Simulation summary

GaN, cadmium–magnesium defect pair (Cd_Ga–Mg_Ga), lowest-energy configuration for each charge state by HSE06 (remark: not checked against measurements) -> change in formation energy at a hydrostatic volume change of -1.5% (charge -1, Fermi level at the valence band top) 222 meV, change in formation energy at a hydrostatic volume change of +1.5% (charge -1, Fermi level at the valence band top) -220 meV, change in formation energy at -2% biaxial strain in the (001) plane (charge -1, Fermi level at the valence band top) 490 meV, change in formation energy at +2% biaxial strain in the (001) plane (charge -1, Fermi level at the valence band top) -671 meV, change in formation energy at -1% strain under uniaxial stress along [100] in the most favourable orientation (charge -1, Fermi level at the valence band top) 48 meV, change in formation energy at +1% strain under uniaxial stress along [100] in the most favourable orientation (charge -1, Fermi level at the valence band top) -128 meV
alpha-quartz O2Si (P3221, No. 154), fluorine–tin defect pair (F_O–Sn_Si), lowest-energy configuration for each charge state by HSE06 (remark: not checked against measurements) -> change in formation energy at a hydrostatic volume change of -1.5% (charge +1, Fermi level at the valence band top) 21 meV, change in formation energy at a hydrostatic volume change of +1.5% (charge +1, Fermi level at the valence band top) -13 meV, change in formation energy at -2% biaxial strain in the (001) plane (charge +1, Fermi level at the valence band top) 50 meV, change in formation energy at +2% biaxial strain in the (001) plane (charge +1, Fermi level at the valence band top) -14 meV, change in formation energy at -1% strain under uniaxial stress along [100] in the most favourable orientation (charge +1, Fermi level at the valence band top) -48 meV, change in formation energy at +1% strain under uniaxial stress along [100] in the most favourable orientation (charge +1, Fermi level at the valence band top) -41 meV
zinc-blende ZnSe (F-43m), N on Se's site next to interstitial H, in its lowest form at each charge by HSE06 (remark: not checked against measurements) -> change in formation energy at a hydrostatic volume change of -1.5% (charge 0) -68 meV, change in formation energy at a hydrostatic volume change of +1.5% (charge 0) 62 meV, change in formation energy at -2% biaxial strain in the (001) plane in the most favourable orientation (charge 0) -87 meV, change in formation energy at +2% biaxial strain in the (001) plane in the most favourable orientation (charge 0) 62 meV, change in formation energy at -1% strain under uniaxial stress along [110] in the most favourable orientation (charge 0) -39 meV, change in formation energy at +1% strain under uniaxial stress along [110] in the most favourable orientation (charge 0) -5 meV
alpha-Al2O3, vanadium-on-aluminum substitution, lowest-energy configuration for each charge state by HSE06 (remark: the supercell may bias an open shell's anisotropy; not checked against measurements) -> change in formation energy at a hydrostatic volume change of -1.5% (charge 0) 107 meV, change in formation energy at a hydrostatic volume change of +1.5% (charge 0) -103 meV, change in formation energy at -2% biaxial strain in the (001) plane (charge 0) 232 meV, change in formation energy at +2% biaxial strain in the (001) plane (charge 0) -228 meV, change in formation energy at -1% strain under uniaxial stress along [100] in the most favourable orientation (charge 0) 40 meV, change in formation energy at +1% strain under uniaxial stress along [100] in the most favourable orientation (charge 0) -41 meV